clean TiN(100), bis(ethylcyclopentadienyl)ruthenium adsorbed on a full inhibitor layer of methanesulfonic acid (bound by MeSO3H → CH3SO3* + ½ H2; 5.6 per nm²), 1.78 nm² cell; transition-state theory on r2SCAN+rVV10 (remark: not checked against measurements; with estimated vibrations); Arrhenius activation energy of molecular desorption (250 °C): 0.56 eV; log10 of the prefactor of molecular desorption in s⁻¹ (250 °C): 18.2; log10 of the rate constant of molecular desorption in s⁻¹ (150 °C): 11.5; log10 of the rate constant of molecular desorption in s⁻¹ (250 °C): 12.8
a-HfO$_2$ (F coverage: 6.7 nm⁻²), tricarbonyl(trimethylenemethane)ruthenium adsorbed on a full inhibitor layer of aniline (bound by aniline → aniline*; 3.3 per nm²), less one molecule per cell,, 1.19 nm² cell; transition-state theory on r2SCAN+rVV10 (remark: not checked against measurements; one patch of a glass that a learned potential made; the slab has a lower form; with estimated vibrations); Arrhenius activation energy of molecular desorption (250 °C): 0.63 eV; log10 of the prefactor of molecular desorption in s⁻¹ (250 °C): 17.6; log10 of the rate constant of molecular desorption in s⁻¹ (150 °C): 10.1; log10 of the rate constant of molecular desorption in s⁻¹ (250 °C): 11.5; log10 of the rate constant of molecular desorption in s⁻¹ (350 °C): 12.5